First-principles data

formula, case, functional, remark, result
the gas-phase dissociative electron attachment e⁻ + IrCp(CO)(CNMe) → IrCp(CO)⁻ + CNMe, CNMe: methyl isocyanide, B2GP-PLYP-D3(BJ)//ωB97X-D3(BJ), not checked against measurements, thermochemical threshold at 0 K 1.48 eV
CH3C(C)CH(ads) on Ru(0001), -, r2SCAN+rVV10//rev-vdW-DF2, the same calculation in rev-vdW-DF2 missed its lab check, formation energy w.r.t. CH4(g) + H2(g) 3.21 eV
clean molybdenum (110) surface, "reaction iPrOH → OiPr* + H* (by O-H scission; iPrOH = isopropanol), 10 Pa gas pressure, 1.12 nm² cell", transition-state theory on optB88-vdW//r2SCAN+rVV10, r2SCAN+rVV10 missed its lab check on sticking probabilities, "Arrhenius activation energy for reaction from the adsorbed state (250 °C) 0.15 eV; base-10 logarithm of the unimolecular rate constant from the adsorbed state in s⁻¹ at 250 °C 11.5; log10(k_−1/s⁻¹) for the reverse step at 250 °C -4.0; base-10 logarithm of the reactive sticking coefficient, 250 °C 0.0"
"attack of HF2⁻, accompanied by NH4⁺, that cleaves the Si–O bond of Si(OH)2F-OSi(OH)3 (a molecular model of SiO2) in water", "3 additional explicit water molecules, 1 M preassociated etchant, associative pathway", ωB97M-V/SMD//B3LYP-D4, this method missed its lab check; the change with temperature is unreliable, "overall free-energy barrier ΔG‡ (80 °C, largest climb from the reactants or any earlier minimum) 54.3 kJ/mol; log10(k_Eyring/s⁻¹) per bond at 80 °C with 1 mol/L pre-associated etchant 4.8"
gaseous YHEt2, name: diethylhydridoyttrium, binary-encounter-Bethe (BEB) theory on Hartree-Fock orbitals with an ωB97M-V threshold, not checked against measurements; Hartree-Fock's electronic state may differ from DFT's, total electron ionization (EI) cross-section maximum 17.1 Å²; electron impact energy at maximum σ_ion 68 eV
α-AlF3(01-12) at its fivefold-coordinated site, "reaction Al* + F* + SiBr4(g) → AlBr* + SiFBr3(g) at a top Al atom (originally bonded to 5 F), 1.92 nm² supercell", rev-vdW-DF2//r2SCAN+rVV10, not checked against measurements; a state may be metastable, energy change on ligand uptake 0.54 eV
bare W(110), "reaction MoO2Cl2 → MoO2Cl* + Cl* at a full inhibitor layer of aniline (bound by aniline → C6H6N* + ½ H2; 2.0 per nm²), less one molecule per cell,, 1.48 nm² cell", r2SCAN+rVV10, an unconfirmed saddle, reacting Mo–Cl bond distance at the saddle point 2.88 Å; reacting Mo–W bond distance at the saddle point 2.71 Å; reacting Cl–W bond distance at the saddle point 2.60 Å
aqueous cleavage of the As-O bond of As(OH)2-OAs(OH)2 (a cluster model of the native oxide of a III-V compound of As) by HF, "3 additional explicit water molecules, 1 M etchant, direct pathway without adduct formation", ωB97M-V/C-PCM//B3LYP-D4, this method missed its lab check, "Gibbs free energy of the reactant complex relative to the separated reactants at 25 °C 24.6 kJ/mol; G_rel of the TS (As–F formation + As–O scission + 4 H transfers, 25 °C, zero at isolated reactants) 75.6 kJ/mol; G(product complex) − G(separated reactants) at 25 °C 10.6 kJ/mol"